We ran r2SCAN ΔSCF on r2SCAN+rVV10 geometries on an N atom (bonded to 2 C and Zr; one of 2 alike) of intact adsorbed Zr(NEtMe)4 on bare NiSi(010), in the setting Pnma, whose b is the shortest axis (coverage 0.44 per nm²) (remark: its lab check passed, but had no case like this; the thin slab distorts; the surface is metastable, as it has a lower form; partly dissociated, with a bond stretched by over 18%) and found that its N 1s BE (vs. EF, one-point calibration to experiment) is 397.95 eV.

We ran detailed balance with unit sticking on optB88-vdW//rev-vdW-DF2 on HF adsorbed on RuAl(110) exposing both Al and Ru atoms (remark: the same calculation in rev-vdW-DF2 missed its lab check on binding energies) and found that its log10 of the desorption rate constant in s⁻¹ at 200 °C is 11.2, its log10 of the desorption rate constant in s⁻¹ at 300 °C is 11.6 and its log10 of the desorption rate constant in s⁻¹ at 400 °C is 11.9.

When a Si atom (bonded to 4 O at 1.58 to 1.80 Å; 2.6 Å from the defect's centre; 3.8 Å into the amorphous SiO2 from the interface) at an O vacancy (charge +2; 5.4 Å into the amorphous SiO2 from the interface) in a stack of SiO2 on 4H-SiC(1-100) is calculated with r2SCAN ΔSCF on HSE06 geometries (remark: atoms' shifts narrowly missed their lab check; one small model of the interface; the frozen core made Si's shifts 12% too large in test molecules), the XPS binding-energy shift of Si 2p from the same atom's defect-free value is 2.24 eV.

When the band of the bend of OH bonded to Hf and two Zr (the lower in wavenumber of 2 such; one mode per cell) at the reacting site after the step O-HfCl3* + H2O → O-HfCl2(OH)* + HCl (earlier: HfCl4 binds at O-H and loses Cl as HCl) on hydroxylated monoclinic ZrO2(-111), with 4.5 bridging OH per nm² (1.3 nm² cell) is calculated with rev-vdW-DF2 (remark: such values missed their lab check in r2SCAN+rVV10; the product may have lower forms), the band position (harmonic approximation) is 615 cm^-1.

We ran PBEsol ΔSCF on HSE06+D3(BJ) geometries on an Al atom (bonded to 4 O at 1.71 to 1.89 Å; 1.7 Å from the defect's centre; 2.0 Å into the amorphous Al2O3 from the interface) at an O dangling bond (backed by two Al) (charge -1; 1.3 Å into the amorphous Al2O3 from the interface) in a stack of a-Al2O3/1L-WSe2 heterostructure (remark: atoms' shifts narrowly missed their lab check; one small model of the interface; the frozen core made Al's shifts 12% off in test molecules) and found that its Al 2p core-level shift with respect to the mean binding energy in the interior of a-Al2O3 without the defect is -0.62 eV, its Al 2p initial-state shift with respect to the average binding energy in the interior of the amorphous Al2O3 without the defect is -0.58 eV and its core-hole relaxation contribution to the Al 2p chemical shift vs. the defect-free a-Al2O3 interior average is -0.04 eV.

When Be diffusion via vacancies in hexagonal Ti2AlN (P63/mmc) (on the Al sublattice, in a pair with one Al vacancy) is calculated with PBEsol on r2SCAN geometries (remark: the same calculation in r2SCAN missed its lab check), the activation energy for diffusion with a frozen-in vacancy concentration is 0.83 eV.

When a Ga atom (bonded to 5 O at 1.87 to 2.03 Å) in amorphous Ga-Zn oxide (Ga:Zn = 2:1) (defect-free, quenched sample 8) is calculated with HSE06 on r2SCAN geometries (remark: such values missed their lab check; a learned potential made the glass), the ⁷¹Ga QCC (C_Q) is -10.1 MHz.

When RuOF4 + Al(C2H5)3 → RuO(C2H5)F3 + Al(C2H5)2F (gas-phase ligand exchange) is calculated with ωB97X-D3(BJ), the length of the reacting Ru–F bond in the first reactant is 1.83 Å, the Mayer bond index for the Ru-F bond that reacts in the first reactant is 0.83, the Hirshfeld charge q_Ru in reactant 1 is 1.00 e, the d(Al–C) of the reacting bond in the second reactant is 1.96 Å, the Mayer bond order of the reacting Al-C bond in the second reactant is 1.03 and the Al Hirshfeld charge (reactant 2) is 0.57 e.

When the etch reaction BaF2(s) + 2 PMe3(g) → BaF2(PMe3)2(g) of bulk BaF2 (Fm-3m) is calculated with RPBE//r2SCAN+rVV10 (remark: only r2SCAN+rVV10 has a lab check's verdict), the overall reaction energy per atom removed is 2.25 eV.

When OH adsorbed on bare GaSb(110) (coverage 0.63 per nm², intact) is calculated with r2SCAN+rVV10, the adsorption-induced deformation energy of the surface is 0.94 eV, the molecular deformation energy on adsorption is 0.00 eV, the adsorbate-surface interaction energy relative to the deformed fragments is -3.77 eV, the nonlocal dispersion component of E_ads is -0.08 eV, the adsorption ΔZPE is 0.12 eV and the largest harmonic wavenumber of the adsorbed species is 3780 cm^-1.

When an O atom (of a hydroxyl; neighbours Ga at 1.85 Å (which has 4 O), In at 2.22 Å (6 O); H at 0.969 Å; 0.97 Å from the defect) at interstitial H (charge +1; as a hydroxyl; nearest metals Ga at 2.5 Å, In at 2.7 Å, Ga at 2.8 Å, In at 3.1 Å and Ga at 3.2 Å) in amorphous In-Ga-Zn oxide (In:Ga:Zn = 1:4:1) (1 eV broadening, energy scale calibrated to ZnO's measured peak) is calculated with LAK with a full core hole on r2SCAN geometries (remark: not checked against measurements; a learned potential made the glass), the O K-edge XANES peak cross-section (only peak) is 1.44 Mb.

We ran r2SCAN+rVV10//rev-vdW-DF2 on the elementary step MoOCl3* → MoOCl2* + Cl* on O-covered Mo(110) with 10.7 preadsorbed O atoms per nm² (slab area 1.12 × 10⁻¹⁴ cm² per cell) (remark: the same calculation in rev-vdW-DF2 missed its lab check on clean surfaces' barriers; the layer has a lower arrangement that the search missed; the layer rearranges into a higher form than its reference, and a lower one may exist) and found that its apparent activation energy relative to the gas-phase reactant is -3.06 eV and its transition-state destabilization relative to the clean surface, both energies referenced to the gas (positive = less stable) is 2.51 eV.

We ran HSE06 on F on N's site next to F on N's site in wurtzite GaN (P63mc) (charge +1, spin 1/2, about C1 symmetry, nucleus: N with 4 Ga at 1.94 to 1.95 Å, 1.95 Å from the atom with the most spin) (remark: this charge is never the stable one) and found that its ¹⁴N principal hyperfine coupling constant (smallest in magnitude) is 25.3 MHz, its ¹⁴N principal hyperfine coupling constant (middle by magnitude) is 25.4 MHz, its principal ¹⁴N hyperfine coupling constant of largest magnitude is 35.2 MHz and its core polarisation term of the ¹⁴N isotropic HFCC is -2.86 MHz.

We ran r2SCAN+rVV10 on a loss peak (mostly the O-H stretch of hydrogen-bonded OH bonded to Si; the lower in wavenumber of 2 such) in the infrared difference spectrum (after less before, reacting groups only, field normal to the surface, 20 cm-1 line width) of the step Hf-O-H* + GaMe3 → Hf-O-GaMe2* + CH4 (earlier: HfCl4 binds at O-H and loses Cl as HCl, then H2O replaces the grafted group's Cl with OH, releasing HCl (three times)) on (101)-oriented alpha-cristobalite SiO2 with 4.9 Q3 Si-OH surface sites per nm² (computational cell 1.6 nm² in area) (remark: not checked against measurements; the product may have lower forms) and found that its decrease in IR intensity per cell (single-line equivalent, matched by peak height) is 67 km/mol.

When one Cl atom replacing one O atom in amorphous In-Ga-Zn oxide (In:Ga:Zn atomic ratio 3:2:1) is calculated with r²SCAN (remark: a learned potential made the glass; not checked against measurements; some of its traps are shallow in r2SCAN, and may ionise in a larger cell), the SD of the (+1/-1) CTL over sites is 0.31 eV.

When oxygen vacancy in 3:1:2 amorphous In-Mg-Zn oxide (In:Mg:Zn cation ratio) (site-averaged value) is calculated with HISS (remark: a learned potential made the glass; not checked against measurements; leaves out sites that trap nothing, so probably too deep for the whole film; some of its traps are shallow in r2SCAN, and may ionise in a larger cell), the transition level ε(+2/0) measured down from the CBM is -0.12 eV, the (+2/0) charge transition level below the conduction band minimum, after any downhill hop in each charge state is -0.27 eV and the depth of the +2/0 charge-transition level below the conduction-band minimum, same site for both charge states is 0.07 eV.

We ran r2SCAN+rVV10 on a freestanding (101)-oriented HfO2 thin film 8 cation layers thick, cut from the ferroelectric orthorhombic Pca2_1 phase (bulk P along [001], HF surface density of 3 per 36 Å² on each of the two faces) (remark: not checked against measurements; it may have no barrier to the lower form; only metastable) and found that its average bond length of 2-fold coordinated F at the negative polar surface is 2.12 Å and its average Bader charge of 2-fold cation-coordinated fluorine at the negatively polarized surface is -0.77 e.

When Ga on Si's site next to Mg on Si's site in 4H-SiC (P63mc) (4H polytype, charge 0, spin 3/2, on the hexagonal site of Si and the quasi-cubic site of Si, about Cs symmetry, nucleus: C with 3 Si at 1.85 to 1.87 Å and 1 Mg at 2.12 Å, 3.52 Å from the atom with the most spin, mean of 2 alike) is calculated with HSE06, the carbon-13 contact hyperfine coupling is 12.6 MHz, the b(¹³C) (where A∥ = a + 2b) is 14.7 MHz, the Voronoi atomic spin population ρ is 0.469 electrons, the spin-up minus spin-down s occupation in the atom's PAW sphere is 0.014 electrons and the net p-electron spin within the atom's projector augmented-wave sphere is 0.256 electrons.

When substitutional Fe on the Zn site at a perfect screw dislocation in cubic zinc(II) selenide (F-43m) (Burgers vector 1/2⟨110⟩, line along ⟨110⟩, lowest-energy core found, one defect per 16.0 Å of dislocation line) is calculated with HSE06 on r2SCAN geometries (remark: the same calculation in r2SCAN missed its lab check in Si), the binding energy to the dislocation (positive = attractive) at a Fermi level 0.13 eV above the VBM is 0.31 eV and the binding energy to the dislocation (positive = attractive) at a Fermi level 2.31 eV above the VBM is 0.20 eV.

When the elementary step HCOOH* ⟶ HCOO* + H* on a Ru(10-15) surface precovered with 2,3-dimethylbutadiene at 1.2 nm⁻² (1.69 nm² cell, dmbd: 2,3-dimethylbutadiene) is calculated with harmonic transition-state theory on r2SCAN+rVV10//rev-vdW-DF2 (remark: the same calculation in rev-vdW-DF2 missed its lab check on clean surfaces' barriers; an adsorbed state may be short-lived), the log10 k_fwd (s⁻¹) at 200 °C is 9.7, the log10 k_fwd (s⁻¹) at 300 °C is 10.4 and the log10 k_fwd (s⁻¹) at 400 °C is 11.0.

When Al diffusion along the coincidence interface of Ir(111) with Ti-terminated TiN(111) (matched at 16:13 surface cells, rotated by 13.9°, TiN strained by 0.8% and 0.8%) is calculated with PBEsol (remark: the same calculation in r2SCAN missed its lab check; an idealized interface), the energy of Al in the substitutional position above its ground-state configuration there is 0.00 eV.

We ran BEEF-vdW on rev-vdW-DF2 geometries on an ordered monolayer of the thiol C11H22S (R-SH → RS* + ½ H2, R = undec-10-enyl) on bare Ta(110) (remark: not checked against measurements; a small difference, which magnifies errors) and found that its reaction energy per additional molecule as coverage goes from 3.72 to 4.35 nm⁻² (negative if favourable) is -3.2 eV and its reaction energy per additional molecule as coverage goes from 4.35 to 5.21 nm⁻² (negative if favourable) is -0.8 eV.

When Cl hopping between interstitial positions in tetragonal dititanium nitride (P42/mnm) (Cl on the N site with that atom kicked out in the ground state, along the fastest diffusion direction, [001]) is calculated with RPBE + harmonic transition-state theory on rescaled r2SCAN geometries and vibrations (remark: not checked against measurements; the lowest interstitial has a host atom off its site, which may take a high barrier to reach; in the undisturbed crystal it would dissolve less, bind to vacancies more strongly and perhaps move faster; one saddle of the network is mostly a move of host atoms, with an assumed prefactor; reaching this path from the most stable site may cost more), the log10 diffusivity (m²/s, T = 100 °C) is -10.5, the log10 diffusivity (m²/s, T = 400 °C) is -9.1, the log10 diffusivity (m²/s, T = 800 °C) is -8.4, the diffusion Ea (local Arrhenius slope, 400 °C) is 0.23 eV and the log₁₀ of the diffusivity prefactor in m²/s at 400 °C is -7.3.

When the band of the umbrella of GeH3 bonded to Si (mixed with the umbrella of GeH3 bonded to Ge; one mode per cell) at the reacting site after the step Ge2H6(g) → GeH3* + GeH3* (at the two atoms of one dimer (bare Si and bare Ge)) on (2×1) Si(001) with H termination everywhere else (computational cell 2.4 nm² in area) is calculated with PBEsol (remark: not checked against measurements; the product may have lower forms), the surface-normal component of the infrared intensity per cell is 140 km/mol.

We ran HSE06 on Pd on Ge's site in alpha-GeSe (Pnma) (remark: less sure for a partly filled d or f shell) and found that its transition level ε(0/−1) measured from the VBM is 0.61 eV, its transition level ε(0/−1) measured down from the CBM is 0.76 eV, its transition level ε(−1/−2) measured from the VBM is 0.87 eV and its transition level ε(−1/−2) measured down from the CBM is 0.50 eV.

When N substituting for O adjacent to N substituting for O in A-type lanthanum(III) oxide (charge +2, at a 6-fold site of O and a 4-fold site of O, Cs symmetry, local vibrational mode: the only one, mainly a stretch of N-N) is calculated with HSE06 at r2SCAN's lattice (remark: its lab check passed, but had no case like this), the harmonic wavenumber ν̃ is 1553 cm^-1.

We ran PBEsol on a single Sb adatom on β-Si3N4(10-10) with 4.5 NH2 and 4.5 NH per nm² (before reaction with the surface) (remark: the same calculation in r2SCAN+rVV10 missed its lab check) and found that its Eb = E_slab + E_atom − E_slab+atom is 0.56 eV.

When cyclo[C(CH3)(SiH2)CHCHCHCH]* splitting into cyclo[C(CH3)(SiH)CHCHCHCH]* and H* on Si-terminated HfSi(210) (lattice axes b < c < a) is calculated with r2SCAN+rVV10//rev-vdW-DF2 (remark: the same calculation in rev-vdW-DF2 missed its lab check), the activation energy from the adsorbed reactant is 0.38 eV.

We ran rev-vdW-DF2 on the reaction Ir(Me-amd)(CO)2* → Ir(CO)2* + Me-amd* on Ir(111) precovered with 7.4 Si per nm² (1.61 nm² cell, Me-amd: N,N'-dimethylacetamidinate) (remark: this method missed its lab check on clean surfaces' barriers; the surface itself rearranges; the barrier may be far too high, as the path may not begin at the reactant's lowest pose; the path may rise further; only an estimate, as no saddle converged) and found that its activation energy from the adsorbed reactant is 1.40 eV.

We ran optB88-vdW//rev-vdW-DF2 on the surface reaction CH3CH2CHC(a) → CH3CHCHC(a) + H(a) on the Si termination of hexagonal MoSi2(10-11) (remark: the same calculation in rev-vdW-DF2 missed its lab check) and found that its activation energy from the adsorbed reactant is 1.34 eV.

When a Ga atom (bonded to 4 O; to 6 O without the defect; 2.98 Å from the defect) at interstitial H (charge -1; as H on metal; nearest metals In at 1.7 Å, In at 2.1 Å, In at 2.9 Å, Ga at 3.0 Å and In at 3.6 Å) in non-crystalline In-Ga oxide of metal composition In:Ga = 3:1 is calculated with LAK on r2SCAN geometries (remark: such values missed their lab check; a learned potential made the glass; usually not the lowest form at this charge; includes a lasting rearrangement of the glass), the ⁷¹Ga QCC (C_Q) is -25.1 MHz.

When an O atom (bonded to 2 In and 1 Zn; 3.79 Å from the defect) at an O vacancy holding two H (charge 0; as two H on metals; the missing O was bonded to 2 In, 1 Ga and 1 Zn; nearest metals In at 2.0 Å, Ga at 2.3 Å, Zn at 2.6 Å, In at 2.6 Å and Zn at 3.5 Å) in amorphous InGaZnO4 of low density (4.75 g/cm³) is calculated with HSE06 on r2SCAN geometries (remark: such values missed their lab check; a learned potential made the glass; includes a lasting rearrangement of the glass), the ¹⁷O quadrupole coupling constant (C_Q) is 5.20 MHz.